FeCoGeSi (P2₁) by r2SCAN + SOC -> orbital moment μL of Fe for spins parallel to [0.44 0 1] 0.025 μ_B, orbital moment μL of Co for spins parallel to [0.44 0 1] 0.008 μ_B, orbital moment μL of Fe for spins parallel to [1 0 −0.43] 0.021 μ_B, orbital moment μL of Co for spins parallel to [1 0 −0.43] 0.005 μ_B
Rb₃(B₁₂H₁₂)Cl (R3̄m), free holes by HSE06 + SOC (remark: The holes are so heavy that they may hop rather than move in bands, which the calculation assumes) -> Seebeck coefficient (1e+18 cm⁻³ doping, 300 K) 750 uV/K, Seebeck coefficient (1e+19 cm⁻³ doping, 300 K) 551 uV/K, Seebeck coefficient (1e+20 cm⁻³ doping, 300 K) 353 uV/K, Seebeck coefficient (1e+21 cm⁻³ doping, 300 K) 159 uV/K
hexagonal K₃Bi (101̄0) covered by half-Heusler TmNiSb (110) by r2SCAN+rVV10 with HSE06 band edges (remark: 4f levels left out; this method missed its lab check) -> hole barrier from TmNiSb into K₃Bi 0.53 eV
YbB₂O₄ (Pbcn), at 300 K by r2SCAN meta-GGA -> anharmonic linewidth/frequency (heat-capacity-weighted, %) 3.1
tetragonal AgGaS₂ by r2SCAN meta-GGA -> coefficient of thermal expansion (CTE) in the a direction at 300 K 13.5 ppm/°C, axial thermal expansivity (1/b)(db/dT) at 300 K 13.5 ppm/°C, αc(300 K) -5.1 ppm/°C [lab value: linear thermal expansion coefficient = 20.1 10⁻⁶/K (in the basal plane, 298 to 973 K), linear thermal expansion coefficient = -16.7 10⁻⁶/K (along c, 298 to 973 K)]
Cu₂ZnGeSe₂S₂ (Fmm2), free holes by HSE06 + SOC -> Seebeck coefficient (1e+18 cm⁻³ doping, 900 K) 673 uV/K, Seebeck coefficient (1e+19 cm⁻³ doping, 900 K) 482 uV/K, Seebeck coefficient (1e+20 cm⁻³ doping, 900 K) 296 uV/K, Seebeck coefficient (1e+21 cm⁻³ doping, 900 K) 157 uV/K
Ag₄HgGe₂S₇ (Cc) by GW (G₀W₀@r2SCAN) -> calculated E_gap 1.8 eV
Ba2Mn(OH)6 (P21/c) by r2SCAN + SOC -> magnetocrystalline anisotropy energy per unit volume 0.015 MJ/m³, MCA energy 0.016 meV per magnetic atom